First-principles data

Ca2Ga4SnGe (space group Cmmm) / DFT-r2SCAN / density: 5.393 g/cm³ / mean distance to the nearest neighbour: 3.049 Å / mean distance from Sn to its 12 nearest neighbours: 3.128 Å / mean distance from Ge to its 12 nearest neighbours: 3.086 Å
GaAg2MgF7 (space group Imma, no. 74), Cl-on-F substitution (next to 1 Ga), on 1 of 28 sublattice sites / DFT-HSE06 / substitution energy: 1.72 eV
RhPdBaGe2 (space group I-4m2, no. 119), neutral Rh-site vacancy, 25-atom supercell, referenced to the pure elements / DFT-HSE06 (remark: doubtful: it includes the strain energy of another functional's geometry) / formation energy: 1.88 eV
CoIrW6 (space group Pm-3, no. 200), neutral antisite Ir on the W sublattice, 32-atom supercell, referenced to the pure elements / DFT-r2SCAN / formation energy: -0.38 eV